Crystal, Space group, Case, Theory, Remark, Result
adsorbate-free Pt(111), -, "Cl atom (in Cl3Si; bonded to Si; one of 3 alike) of reacted Si2Cl6 (split into Cl3Si (on Pt), Cl2Si (on Pt) and Cl (on Pt)), adsorbed at an areal density of 0.94/nm²", RPBE ΔSCF on r²SCAN+rVV10 geometries, not checked against measurements; other products may be lower, Cl 2p3/2 binding energy shift relative to Cl bonded to Si in gas-phase Si2Cl6 (work function of the adsorbate-free surface added) -2.04 eV
zinc-blende AlAs, F-43m, "Te on As's site next to interstitial H, in its lowest form at each charge", HSE06, not checked against measurements, "relaxation volume in charge state 0 11.9 Å^3; slope of the defect formation energy versus biaxial strain in the (001) plane (tensile positive) for charge state 0 -59 meV/%; slope of defect formation energy vs. axial tensile strain, uniaxial stress in the [110] direction, q = 0 -29 meV/%"
bare rutile GeO2(110), -, "ordered monolayer of the thiol C18H38S (R-SH → RS* + H*, R = octadecyl, H* on a surface anion), 3-molecule cell, 4.2 molecules/nm²", rev-vdW-DF2, "not checked against measurements; sensitive to the slab's thickness; not every molecule is bonded to the surface; protons moved, so the layer isn't quite the equation's product", energy change per molecule on reaction of the gas with the uncoated surface (negative if energy is released) -2.52 eV; area-normalised energy of reaction between the uncoated substrate and the vapour (negative when exothermic) -10.6 eV/nm²
NbN, P-6m2, Ni_N center, RPBE on r²SCAN geometries, not checked against measurements, solution energy of Ni relative to bulk Ni and N2 6.48 eV
a-InGaO (In:Ga = 1:5), -, "O atom (bonded to 3 Ga; 3.58 Å from the defect) at an O vacancy (charge +2; the missing O was bonded to 1 In and 2 Ga; nearest metals In at 2.3 Å, Ga at 2.5 Å, Ga at 2.9 Å, Ga at 3.1 Å and Ga at 3.3 Å)", LAK on r²SCAN geometries, such values missed their lab check; a learned potential made the glass; includes a lasting rearrangement of the glass, electric quadrupole coupling constant C_Q of the O-17 nucleus 5.45 MHz
Ni2Si, Pnma, "Ti_Ni center, most stable of the symmetry-inequivalent sites, chemical-potential limits from the pure elements or the onset of spontaneous vacancies, other compounds neglected", r2SCAN, not checked against measurements, dissolution energy of Ti from bulk Ti (Ni-rich) 0.25 eV; dissolution energy of Ti from bulk Ti (Si-rich) -0.54 eV
cubic Y2O3, -, "F_O-Zr_Y, charge +1, spin 1/2, on the Y site with 6 O at a mean 2.28 Å, about C1 symmetry, nucleus: F with 3 Y at 2.29 to 2.42 Å, part of the defect, 2.81 Å from the atom with the most spin", r²SCAN on HSE06 geometries, -, ∫(ρ↑ − ρ↓) dV over the atom's Voronoi cell 0.021 electrons
a-InGaZnO (In:Ga:Zn = 3:1:1), -, "O atom (bonded to 2 Ga and 1 Zn at 1.82 to 1.99 Å), pristine, quenched model 6", r2SCAN, such values missed their lab check; a learned potential made the glass, electric quadrupole coupling constant C_Q of the O-17 nucleus 4.05 MHz; quadrupolar asymmetry 0.59
reaction Hf(CH3O)(MeCp)(CH3)* → Hf(CH3O)(CH3)* + (MeCp)* on Hf/N-terminated HfN(100), -, -, harmonic transition-state theory on rev-vdW-DF2, this method missed its lab check on barriers, lg(k_fwd/s⁻¹) at 200 °C -3.0; lg(k_fwd/s⁻¹) at 300 °C -0.3; lg(k_fwd/s⁻¹) at 400 °C 1.6; log10 of the reverse reaction rate per site in s⁻¹ at unit coverages and 300 °C 4.0
"monolayer hexagonal BN (h-BN), freestanding", -, "one impact of a neutral 50 eV Ar atom, incident at 75° from the normal, on a line that passes 1.75 Å from N at the top and 1.78 Å from B at the top, slab at 0 K, depths below the host's highest atom, negative above it", r²SCAN molecular dynamics, "one trajectory, not a mean", projectile kinetic energy Ek at time 108.9 fs 45.56 eV
homogeneous gas reaction Ta(CH3O)5 + F → Ta(CH3O)4(HCHO) + HF (abstraction by F), -, -, r²SCAN-D4//ωB97X-D3(BJ), the same calculation in ωB97M-V missed its lab check on activation energies; the saddle lies below the separated products, activation enthalpy ΔH‡ at 298 K for the doublet pathway from isolated reactants -226.5 kJ/mol
amorphous Ga-Zn oxide (Ga:Zn = 1:2), -, "O atom (bonded to 1 Ga and 3 Zn; 3.81 Å from the defect) at an O vacancy holding one H (charge +1; as H on metal; the missing O was bonded to 1 Ga and 3 Zn; nearest metals Zn at 1.7 Å, Zn at 2.3 Å, Zn at 2.5 Å, Zn at 2.6 Å and Ga at 3.3 Å)", r2SCAN, "not checked against measurements; a learned potential made the glass; includes a lasting rearrangement of the glass; without the cell's charged background, about 0.2 eV higher per unit of positive charge; with the core hole its sign may differ", "initial-state chemical shift of the O 1s binding energy from its mean in the defect-free film 0.54 eV; O 1s binding energy shift without final-state effects, relative to the same atom in the absence of the defect 0.27 eV"
the gas-phase insertion Pt(CH3)2(CO)2 + SiF2 → Pt(SiF2CH3)(CH3)(CO)2, -, -, ωB97M-V//ωB97X-D3(BJ), this method missed its lab check on activation energies, singlet TS enthalpy relative to isolated reactants (T = 298 K) 12.4 kJ/mol
"substitutional Y–Se vacancy complex, with Y at the Mo site, in freestanding monolayer 2H-MoSe2", -, -, HSE06, "may be a broken-symmetry spin state; such sites, shapes and spins missed their lab check", net magnetic moment from spin at q = 0 1 Bohr magnetons; net magnetic moment from spin at q = -1 0.0 Bohr magnetons; net magnetic moment from spin at q = -2 1 Bohr magnetons
a Ge vacancy near the interface of Al2O3 on Ge(001), -, "4.7 Å into the Ge from interface 1, the upper (001) face of Ge against Al2O3, at a site bonded to 4 Ge", TASK, one site in one model; not converged with the cell's size; the same calculation in HSE06 missed its lab check, U_eff (q = 0) 0.49 eV; U_eff (q = -1) -0.15 eV; U_eff (q = -2) 0.62 eV
"Hf-doped layered hexagonal Al0.75Sc0.25N with charge-compensating cation vacancies (Hf on 6.25%, vacancies on 2.08% of cation sites), layers held flat", -, "-1% biaxial strain relative to the wurtzite phase's (0001) plane, one Al32Sc12Hf3N48 SQS cell", LDA, not checked against measurements, a-axis lattice constant 3.226 Å; c-axis length 4.467 Å